DFT-PBEsol predicts that hafnium niobium antimonide (Hf₂NbSb) (space group Ama2, No. 40) has a formation enthalpy of -0.29 eV atom⁻¹. mBEEF gives AgIn₂AsS₂ (space group I4̄m2, No. 119) a formation enthalpy of -0.44 eV atom⁻¹. DFT-PBEsol gives Be4CdTe5 (space group I-4m2) a formation enthalpy of -0.32 eV atom⁻¹. DFT-PBEsol predicts that Sc6FeZn5 (space group Immm) has a formation enthalpy of -0.35 eV atom⁻¹.